Computed values

Task: estimate the ωB97M-V/SMD//B3LYP-D4 result for Si–N bond cleavage in the silicon nitride cluster model Si(NH2)2(OH)-NH2 by HF with H3PO4 in aqueous solution (reactants plus 3 explicit H2O, preformed etchant complex conc. 1 M, associative mechanism) (remark: this method missed its lab check).
Answer: ΔE(TS6) relative to separated reactants, Si-N bond cleavage -181.5 kJ/mol and product complex (PC) electronic energy relative to infinitely separated reactants -226.3 kJ/mol